the reaction IrCl2Br(g) + e⁻ → IrCl2⁺(g) + Br⁻(g) + e⁻ was studied in ωB97M-V//ωB97X-D3(BJ) (remark: not checked against measurements), where its thermochemical threshold energy at 0 K equals 8.65 eV.
The band of the antisymmetric Hf-O stretch of O bonded to three Hf (mixed with the skeletal bend at Hf bonded to seven O; the 3rd highest in wavenumber of 3 such; one mode per cell) at the reacting site after the step O-H* + HfCl4 → O-HfCl3* + HCl on hydroxylated monoclinic HfO2(001), with 7.6 bridging OH per nm² (1.1 nm² cell) was studied in rev-vdW-DF2 (remark: the product may have lower forms), where its mean length of the stretching bonds equals 2.100 Å.